MgF2(100) on top of RuO2(100) by r2SCAN+rVV10 (remark: this method missed its lab check) => out-of-plane high-frequency dielectric constant of the film 1.96